DFT results

| Compound | Symmetry | Case | Method | Result |
|---|---|---|---|---|
| Au2 P2 Pb1 (110) | Cmcm, orthorhombic | film 12.7 angstroms in thickness | GGA-PBE | mean distance to the nearest neighbour 2.425 Å; distance between the film's outermost nuclei 11.94 Å; shortest distance between two atoms 2.217 Å |
| Nb1 Si4 Ti2 Zr1 | Pm, monoclinic | - | GGA-PBEsol | lattice constant a 5.070 Å; lattice constant b 3.673 Å; lattice constant c 6.602 Å; β of the conventional cell 90.70 ° |
| C1 N2 Ta3 (010) | Amm2, orthorhombic | film 18.4 angstroms in thickness | r²SCAN | density of states within about 0.2 eV of the Fermi level 0.313 states/eV per atom |
| WMoSi4 | C2/m | - | GGA-PBEsol | formation energy -0.53 eV per atom |
| ordered Cd$_{0.5}$Mg$_{0.5}$Te (11$\bar{2}$0) | P3m1, trigonal | film 9.3 angstroms in thickness | HSE06@PBE | theoretical smallest direct gap 2.668 eV |
| ordered Hf$_{0.5}$Zr$_{0.5}$Si (100) | P2$_1$/m, monoclinic | film 10.6 angstroms in thickness | SevenNet-0 (machine-learned potential) | surface energy 1.79 J/m² |
| ordered CsGeI$_{0.5}$ClBr$_{1.5}$ | P1, triclinic | - | DFT-LDA | formation energy -1.41 eV per atom |
| zinc-blende Si$_{0.5}$Ge$_{0.5}$ | - | - | GFN1-xTB (tight binding) | volume 23.1 Å³ per atom |